Computed values

Compound & Symmetry & System & Theory & Remark & Result \\
\hline
TiWN & I4$_1$md & (110) surface plane, 4.5 Å slab & HSE & - & work function 3.7 eV \\
Pd$_2$NiTe$_2$ & Ibam & (010) surface plane, 16.9 Å slab & GGA-PBEsol & - & density of states within about 0.2 eV of the Fermi level 0.526 states/eV per atom \\
Sr$_2$GaTe$_4$ & P2$_1$/m & - & r²SCAN & - & lattice constant a 8.031 Å; lattice constant b 6.649 Å; lattice constant c 9.361 Å; density 5.246 g/cm³; mean distance to the nearest neighbour 2.837 Å; β of the conventional cell 106.9 ° \\
Sc$_4$Ag$_2$ZnGa & R$\bar{3}$m & - & GGA-PBEsol & - & density of states within about 0.4 eV of the Fermi level 0.951 states/eV per atom \\
double perovskite Sr$_2$AlTaO$_6$ & Fm$\bar{3}$m & Au substituting for Ta (AuTa), 1 out of 4 & HSEsol & - & calculated widest gap near the Fermi level 3.431 eV; calculated gap between filled and empty levels 3.431 eV \\
BaPt3 & R-3m & (11-20) surface, 6.8 Å film & r²SCAN & - & surface energy 1.4 J/m2 \\
orthorhombic SrZrO$_3$ & Pnma & In substituting for Sr (InSr), 1 out of 8 & DD-PBE0 & - & calculated widest gap near the Fermi level 2.450 eV; calculated gap between filled and empty levels 2.123 eV; net spin moment of the cell 1 μB; largest spin moment on one atom 0.234 μB \\
Ta$_3$Pd & Pm$\bar{3}$n & neutral antisite Pd on the Ta sublattice (PdTa), 32-atom supercell, Pd-rich conditions & r²SCAN & - & formation energy -0.2 eV \\
CaAsSe$_3$ & P1 & S substituting for As (SAs) (site 1 of 2), 1 out of 6 & AM05 & doubtful: it includes the strain energy of another functional's geometry & substitution energy 1.1 eV \\
VRu$_2$Zn & Fm$\bar{3}$m & (110) surface plane, 8.4 Å slab & r2SCAN+SOC & doubtful: it includes the strain energy of another functional's geometry & surface energy 2.4 J/m2 \\
Ag$_7$In & Fm$\bar{3}$m & Al substituting for In (AlIn), 1 out of 4 & HSE & - & substitution energy 0.1 eV \\
In$_2$Te & Cmcm & (010) surface plane, 19.4 Å slab & r2SCAN+SOC & - & surface energy 0.3 J/m2 \\